{"formula": "Ga2AlAs3", "sg": "#36", "case": "-1% axial strain in the [100] direction", "xc": "PBEsol", "cell volume per atom [Å^3/atom]": 22.9}
{"formula": "La2PdCu", "sg": "#123", "xc": "r2SCAN", "cell volume per atom [Å^3/atom]": 24.5}
{"formula": "K2TlPO4", "sg": "Imm2", "case": "-0.75% biaxial strain in the (001) plane", "xc": "PBEsol", "cell volume per atom [Å^3/atom]": 16.9}
{"formula": "WCrSi4C6", "sg": "#156", "xc": "r2SCAN", "cell volume per atom [Å^3/atom]": 11.0}
{"formula": "Ni3Ag5", "sg": "Cmmm", "case": "spins alternating (100) planes", "xc": "PBEsol", "cell volume per atom [Å^3/atom]": 14.3}
{"formula": "ZnAs2Te", "sg": "#160", "case": "(0001) in-plane biaxial strain of +0.5%", "xc": "r2SCAN+D4", "cell volume per atom [Å^3/atom]": 25.1}
{"formula": "Rb2AgHoF6", "sg": "#123", "xc": "PBEsol", "cell volume per atom [Å^3/atom]": 18.9}
{"formula": "Ni2Cu2InSb", "sg": "#187", "xc": "PBEsol", "cell volume per atom [Å^3/atom]": 14.1}
{"formula": "Pb2CaNP", "sg": "#123", "xc": "r2SCAN", "cell volume per atom [Å^3/atom]": 23.0}
{"formula": "Y4Au4SiGe3", "sg": "Cm", "case": "+2.4% biaxial strain in the (010) plane", "xc": "HSE06", "cell volume per atom [Å^3/atom]": 21.2}
{"formula": "Na2CdSiSe4", "sg": "I-42m", "xc": "r2SCAN", "cell volume per atom [Å^3/atom]": 27.9}
{"formula": "Pd4In3Sn3", "sg": "#156", "xc": "r2SCAN", "cell volume per atom [Å^3/atom]": 21.3}
{"formula": "CoRuCu10", "sg": "Cm", "case": "Cm order", "xc": "PET-OMat-S (machine-learned potential)", "cell volume per atom [Å^3/atom]": 12.0}
{"formula": "Al3P2As", "sg": "#156", "xc": "PBEsol", "cell volume per atom [Å^3/atom]": 21.3}
{"formula": "Cs2K2ZrSe4", "sg": "#21", "xc": "GAM", "cell volume per atom [Å^3/atom]": 51.4}
{"formula": "MoTeSe", "sg": "#31", "xc": "LDA", "cell volume per atom [Å^3/atom]": 20.6}
{"formula": "BaMgAg2Al", "sg": "#22", "case": "ordered, space group F222", "xc": "PBEsol", "cell volume per atom [Å^3/atom]": 24.2}
{"formula": "RuNi3Ge2Si2", "sg": "Amm2", "case": "+2% uniaxial strain along [010]", "xc": "r2SCAN", "cell volume per atom [Å^3/atom]": 12.6}
{"formula": "Co2Pt7", "sg": "#162", "xc": "PBEsol", "cell volume per atom [Å^3/atom]": 14.2}
{"formula": "Cd3S2Se", "sg": "#186", "case": "under 2 GPa pressure", "xc": "PBEsol", "cell volume per atom [Å^3/atom]": 24.9}
{"formula": "cubic Mg2Ge", "xc": "vdW-DF-cx", "cell volume per atom [Å^3/atom]": 22.2}
{"formula": "Ti4CN3", "sg": "#65", "xc": "PBEsol", "cell volume per atom [Å^3/atom]": 9.4}
{"formula": "Fe4Cu3Pt2", "sg": "#44", "xc": "r2SCAN", "cell volume per atom [Å^3/atom]": 12.8}
{"formula": "Ti2CrCN2", "sg": "#42", "case": "under 8 GPa pressure", "xc": "r2SCAN", "cell volume per atom [Å^3/atom]": 9.2}